Calculated properties

Mo3Cr3Ge2 (R-3), superlattice period 2 + 2; DFT-LDA; density of states within about 0.4 eV of the Fermi level 0.681 states/eV per atom
PtPdCoFe3 (P2/m), superlattice period 1 + 1; r2SCAN meta-GGA; net magnetic moment 1.90 μB/atom
PtPdSi (P4/mmm), superlattice period 2 + 2; WC; volume 15.4 Å³/atom
Al2YLaO6 (P4/mmm), superlattice period 2 + 2; GGA-PBEsol; formation energy -3.39 eV/atom
TiGeO4 (Cmmm), superlattice period 1 + 1; HSE06 hybrid DFT; calculated band gap 2.95 eV
rock salt InAs; HSE12; density of states within about 0.4 eV of the Fermi level 0.410 states/eV per atom
Cu2Zr2SiGeP2 (P-4m2), superlattice period 1 + 1; r2SCAN meta-GGA; formation energy -0.77 eV/atom
PbAt2, nanosheet, bilayer, 180° twist, At on top of At; r2SCAN+rVV10; binding energy of the two layers 0.120 J/m²
ScCu2Al3 (P6/mmm); GGA-PBEsol; volume 15.5 Å³/atom
GdCsS2 (R-3m); PBEsol+SOC; net magnetic moment 1.74 μB/atom
FeZr2 (I4/mmm); MS-B86bl; net magnetic moment 0.32 μB/atom
cubic BAs (F-43m); DD-PBE0; median energy of the optical transitions 6.442 eV
Rh2Ti3Zr3Hf4 (R-3m), superlattice period 2 + 2; r2SCAN meta-GGA; formation energy -0.26 eV/atom
RhNiCs2S4 (P2/m), superlattice period 3 + 3; r2SCAN meta-GGA; net magnetic moment 0.12 μB/atom
B4SbAsP2 (Pm), superlattice period 1 + 1; MS2; hole mass (harmonic mean over directions) 0.342 m_e
CoRu2Sb (P4/mmm); HSE06 hybrid DFT (remark: not the ground state); net magnetic moment 0.86 μB/atom
RuBC (Pmm2), superlattice period 1 + 1; TM; volume 8.7 Å³/atom
WTaS4 (R3m), superlattice period 1 + 1; r2SCAN+D3(BJ); density 7.362 g/cm³; mean distance to the nearest neighbour 2.434 Å; lattice constant a 3.246 Å; lattice constant c 36.57 Å; mean distance from W to its 6 nearest neighbours 2.420 Å; mean distance from Ta to its 6 nearest neighbours 2.448 Å
PtPdYb2Sb2 (P-4m2), superlattice period 1 + 1; r2SCAN meta-GGA (remark: doubtful); density of states within about 0.4 eV of the Fermi level 5.386 states/eV per atom
MgZnC2N4 (R-3m), 1 + 1 superlattice; PET-OMAD-S (machine-learned potential); shear modulus (Hill average) 22.92 GPa; Young's modulus (Hill average) 64.34 GPa; elastic constant C11 147.8 GPa; elastic constant C12 60.78 GPa; elastic constant C13 72.99 GPa; elastic constant C33 378.0 GPa
FeCl2, nanosheet, bilayer, 0° twist, Cl over deeper-lying Cl; r2SCAN+rVV10; work function 5.43 eV
SnSr6SiO2 (P4/mmm), superlattice period 2 + 2; r2SCAN+rVV10; formation energy -1.62 eV/atom
LaCuAu2 (Cmcm); vdW-DF-C09 (remark: doubtful: it includes the strain energy of another functional's geometry); formation energy -0.43 eV/atom
Al3Co2Mo (P4/mmm); GGA-PBEsol; volume 12.4 Å³/atom
Ag2CaSrP2 (P-3m1); PET-OMAD-S (machine-learned potential); volume 21.3 Å³/atom
AuNiZrSi2 (I-4m2); vdW-DF (remark: doubtful: it includes the strain energy of another functional's geometry); formation energy -0.33 eV/atom
NiPt2Hf3 (P21/m); r2SCAN-L; density of states within about 0.4 eV of the Fermi level 0.688 states/eV per atom
SiSe2 (I-42d); DFT-LDA; formation energy -0.38 eV/atom; vs experimental value: SiSe2 (phase not stated): formation enthalpy -177.6 kJ/mol, or -0.6136 eV/atom (single crystal, 298.15 K, fluorine combustion calorimetry)
AuCuNi6 (P2/m), superlattice period 1 + 1; r2SCAN meta-GGA; net magnetic moment 0.47 μB/atom
Pb2CaTe3 (Immm); SevenNet-0 (machine-learned potential); volume 34.8 Å³/atom
ordered Cd0.5Hg0.5Te (P3m1), superlattice period 3 + 3; GGA-PBEsol; volume 34.5 Å³/atom
ZrCeS4 (P4/nmm), superlattice period 2 + 2; r2SCAN meta-GGA; volume 21.9 Å³/atom